Computed values

Calculations on full-Heusler ScPd2Pb with r2SCAN yield a mean atomic volume of 18.3 Å3/atom.
Calculations on ZnGaAlAs2Se (space group P3m1, #156) with HSE06 yield a mean atomic volume of 23.0 Å3/atom.